1. Ir(acac)(CO)2* → Ir(acac)(CO)* + CO* on the Ir(100) surface, acac: acetylacetonate: harmonic transition-state theory on r2SCAN+rVV10//rev-vdW-DF2 (remark: the same calculation in rev-vdW-DF2 missed its lab check on barriers; the barrier may be too low, as DFT didn't follow the whole path; it probably has a faster way to split) log10 of the forward rate constant in s⁻¹ at 200 °C 12.5, log10 of the forward rate constant in s⁻¹ at 300 °C 12.7, log10 of the forward rate constant in s⁻¹ at 400 °C 12.9, log10 of the reverse rate constant in s⁻¹ at 300 °C, per site at unit coverages 5.1, log₁₀ of the surface reaction probability per collision from the gas phase at 300 °C 0.0
2. RuOF4* → RuF4* + O* on Ru(0001) precovered with 7.9 CO/nm², in-plane cell area 1.02 nm²: harmonic transition-state theory on RPBE//rev-vdW-DF2 (remark: may be too fast, as any rise to the separated fragments isn't counted) log10 of the forward rate constant in s⁻¹ at 200 °C 11.3, log10 of the forward rate constant in s⁻¹ at 300 °C 11.6, log10 of the forward rate constant in s⁻¹ at 400 °C 11.8, log10 γ (reaction probability per gas-phase collision with the surface, no blocking by the layer, 300 °C) 0.0
3. reaction HCOOH* → HCOO* + H* on Rh(211) precovered with 1.7 hfac per nm², 1.78 nm² cell, hfac: hexafluoroacetylacetonate: harmonic transition-state theory on rev-vdW-DF2 (remark: this method missed its lab check on clean surfaces' barriers; the layer has a lower arrangement that the search missed; the search may have missed a lower arrangement of the layer) log10 of the forward rate constant in s⁻¹ at 200 °C 9.3, log10 of the forward rate constant in s⁻¹ at 300 °C 10.0, log10 of the forward rate constant in s⁻¹ at 400 °C 10.5, log10 of the reverse rate constant in s⁻¹ at 300 °C, per site at unit coverages 2.8
4. formation of MoO* and H2O* from MoO(OH)* and H* on Si-terminated MoSi2(10-11) (hexagonal phase): harmonic transition-state theory on optB88-vdW//rev-vdW-DF2 (remark: the same calculation in rev-vdW-DF2 missed its lab check on barriers; the saddle is only one stage's, and another may be higher; the barrier may be far too high, as the path may not begin at the reactant's lowest pose; DFT didn't follow the whole path) log10 of the forward reaction rate per site in s⁻¹ at unit coverages and 200 °C -8.0, log10 of the forward reaction rate per site in s⁻¹ at unit coverages and 300 °C -4.2, log10 of the forward reaction rate per site in s⁻¹ at unit coverages and 400 °C -1.6, log10 of the reverse rate constant in s⁻¹ at 300 °C, per site at unit coverages 8.8
5. decomposition of surface-bound CH2CCH to surface-bound CH2C and CH on aluminum-terminated Ni2Al3(10-11): harmonic transition-state theory on rev-vdW-DF2 (remark: this method missed its lab check on barriers; a much lower path may exist) log10 of the forward rate constant in s⁻¹ at 200 °C -7.0, log10 of the forward rate constant in s⁻¹ at 300 °C -3.5, log10 of the forward rate constant in s⁻¹ at 400 °C -1.0, log10 of the reverse rate constant in s⁻¹ at 300 °C, per site at unit coverages -10.8
6. MoF6* → MoF5* + F* on Mo(110) precovered with 10.7 CO/nm², in-plane cell area 1.12 nm²: harmonic transition-state theory on RPBE//rev-vdW-DF2 (remark: may be too fast, as any rise to the separated fragments isn't counted; the reactant is unbound in this method, so this means little) log10 of the forward rate constant in s⁻¹ at 200 °C 8.6, log10 of the forward rate constant in s⁻¹ at 300 °C 9.2, log10 of the forward rate constant in s⁻¹ at 400 °C 9.6
7. reaction Cu(hfac)(cod)* → Cu(hfac)* + cod* on Al/Cu-terminated θ-CuAl2(101), cod: 1,5-cyclooctadiene, hfac: hexafluoroacetylacetonate: harmonic transition-state theory on rev-vdW-DF2 (remark: this method missed its lab check on barriers; it probably has a faster way to split) log10 of the forward rate constant in s⁻¹ at 200 °C 9.0, log10 of the forward rate constant in s⁻¹ at 300 °C 9.8, log10 of the forward rate constant in s⁻¹ at 400 °C 10.4, log10 of the reverse rate constant in s⁻¹ at 300 °C, per site at unit coverages 5.4, log₁₀ of the surface reaction probability per collision from the gas phase at 300 °C 0.0
8. SiCl2I2* → SiCl2I* + I* on Co/Si-terminated CoSi2(110): harmonic transition-state theory on rev-vdW-DF2 (remark: this method missed its lab check on barriers) log10 of the forward rate constant in s⁻¹ at 200 °C 10.6, log10 of the forward rate constant in s⁻¹ at 300 °C 11.1, log10 of the forward rate constant in s⁻¹ at 400 °C 11.4, log10 of the reverse rate constant in s⁻¹ at 300 °C, per site at unit coverages -2.3, log₁₀ of the surface reaction probability per collision from the gas phase at 300 °C 0.0
9. reaction CCHCH2CHCCHCHC* + O* → CCHCHCHCCHCHC* + OH* on the Pt(111) surface: harmonic transition-state theory on r2SCAN+rVV10//rev-vdW-DF2 (remark: the same calculation in rev-vdW-DF2 missed its lab check on barriers) log10 of the forward reaction rate per site in s⁻¹ at unit coverages and 200 °C -4.8, log10 of the forward reaction rate per site in s⁻¹ at unit coverages and 300 °C -1.6, log10 of the forward reaction rate per site in s⁻¹ at unit coverages and 400 °C 0.7, log10 of the reverse rate constant in s⁻¹ at 300 °C, per site at unit coverages -0.3
10. reaction SiH2N(C(CH3)(NCH3))(CH3)* ⟶ Me-amd* + SiH2* on a NiSi(010) slab terminated by Ni and Si (cell axes ordered b < a < c), Me-amd: N,N'-dimethylacetamidinate: harmonic transition-state theory on RPBE//rev-vdW-DF2 log10 of the forward rate constant in s⁻¹ at 200 °C 9.1, log10 of the forward rate constant in s⁻¹ at 300 °C 9.8, log10 of the forward rate constant in s⁻¹ at 400 °C 10.3, log10 of the reverse rate constant in s⁻¹ at 300 °C, per site at unit coverages -0.5
11. reaction TaH2Cp2* → TaHCp2* + H* on N-terminated ε-TaN(10-11): harmonic transition-state theory on RPBE//rev-vdW-DF2 (remark: an adsorbate's ring lies on the surface, and has nearly left its metal) log10 of the forward rate constant in s⁻¹ at 200 °C 11.7, log10 of the forward rate constant in s⁻¹ at 300 °C 12.0, log10 of the forward rate constant in s⁻¹ at 400 °C 12.2, log10 of the reverse rate constant in s⁻¹ at 300 °C, per site at unit coverages 6.3
12. SiH3CH3* → CH3* + SiH3* step on a mixed Co/Si-terminated CoSi(100) slab carrying 1.9 co-adsorbed Cp per nm², in-plane cell area 1.56 nm²: harmonic transition-state theory on RPBE//rev-vdW-DF2 (remark: it may split as it lands) log10 of the forward rate constant in s⁻¹ at 200 °C -1.5, log10 of the forward rate constant in s⁻¹ at 300 °C 0.8, log10 of the forward rate constant in s⁻¹ at 400 °C 2.5